the Boltzmann equation for a metal (on r2SCAN's electron-phonon coupling, with PBEsol's spin-orbit correction) run on Ta3Mo5 (space group P4/mmm), spin-orbit: if heavy finished: r2SCAN electron-phonon resistivity at 300 K, SOC-corrected where applicable = 5.71 uOhm cm, minimum eigenvalue of the electron-phonon resistivity tensor ρe-ph at 300 K = 4.94 uOhm cm, resistivity anisotropy ρ_max/ρ_min = 1.68, electron mean free path λ at 300 K (r2SCAN, with any SOC correction) = 18.6 nm, Drude relaxation time at 300 K (r2SCAN, with any spin-orbit correction) = 20.5 fs, 300 K resistivity of 8-nm-wide square nanowires from r2SCAN, corrected for spin-orbit interaction where applicable = 16.0 uOhm cm
phonons alone in r2SCAN, at 300 K run on RbY3S4 (space group R-3m), spin-orbit: if heavy finished: r2SCAN electron-phonon resistivity at 300 K, SOC-corrected where applicable = 84.02 uOhm cm, electron mean free path λ at 300 K (r2SCAN, with any SOC correction) = 3.2 nm